DFT results

r2SCAN run on tetragonal Nb5C4 [I4/m] finished: computed bandgap = 0.0 eV